DFT results

[DFT (r2SCAN)] C segregated at the Σ9 (114)[1-10] symmetric tilt grain boundary in fcc Ir, A = 1.25 nm² per solute (remark: not checked against measurements; the parted cell's thin grains changed as it relaxed): free-surface segregation energy from an interstitial site in bulk Ir (negative if bound) (solute at its most stable site on either fracture surface) = -2.62 eV
[DFT (r2SCAN)] C at the Ir(111)/TiN(001) coincidence interface, solute coverage 1 atom per 1.02 nm², 16:11 coincidence cell, 4.3° rotation, TiN strained 3.6% and 0.3% (remark: not checked against measurements; an idealized interface, with no sites tried inside the TiN): free-surface segregation energy from an interstitial site in bulk Ir (negative if bound) (solute on the Ir fracture surface) = -2.42 eV
[DFT (r2SCAN)] H at the Ir(111)/β-Si3N4(0001) coincidence interface, solute coverage 1 atom per 1.60 nm², 25:3 coincidence cell, 30° rotation, Si3N4 strained 3.2% and 3.2% (remark: not checked against measurements; an idealized interface, with no sites tried inside the Si3N4; includes a transfer of charge that parted faces wouldn't have): free-surface segregation energy from an interstitial site in bulk Ir (negative if bound) (solute on the Si3N4 fracture surface) = -2.14 eV
[DFT (r2SCAN)] interfacial C in the Ir(111)/bcc-Ta(110) coincidence-lattice supercell, 1 solute per 0.77 nm², 6:5 surface unit cell match, twist angle 19.5°, Ta strain 0.8% and -1.3% (remark: not checked against measurements; an idealized interface, with no sites tried inside the Ta; the conductor would break within itself first): free-surface segregation energy from an interstitial site in bulk Ir (negative if bound) (solute on the Ta fracture surface) = -4.02 eV
[DFT (r2SCAN)] B-segregated Ir(111)/Ti(0001) coincidence interface, 1 solute per 1.02 nm², 16:13 surface unit cell match, twist angle 13.9°, Ti strain 2.7% and 2.7% (remark: not checked against measurements; an idealized interface, with no sites tried inside the Ti; the interface's composition is only metastable; the conductor would break within itself first): free-surface segregation energy from an interstitial site in bulk Ir (negative if bound) (solute on the Ti fracture surface) = -1.28 eV
[DFT (r2SCAN)] N at the Ir(111)/TaN(0001) coincidence interface with Ta-terminated WC-type TaN, solute coverage 1 atom per 1.02 nm², 16:13 coincidence cell, 13.9° rotation, TaN strained 2.7% and 2.7% (remark: not checked against measurements; an idealized interface, with no sites tried inside the TaN; the host has moments that may be an artifact; the conductor would break within itself first): free-surface segregation energy from an interstitial site in bulk Ir (negative if bound) (solute on the Ir fracture surface) = -3.08 eV